Compound & Theory & Result \\
\hline
rhombohedral Bi$_2$Se$_3$(0001)/wurtz-stannite Cu$_2$MgSiS$_4$(010) & r2SCAN+rVV10 & interfacial work of separation 0.263 J/m2; shortest interfacial contact distance 3.35 Å; interface dipole potential 0.0615 eV \\
Fm-3m Ni(100) on Fm-3m HfN(100) & r2SCAN+rVV10 & interfacial work of separation 3.47 J/m2; shortest interfacial contact distance 2.10 Å; V$_{CPD}$ 2.77 eV \\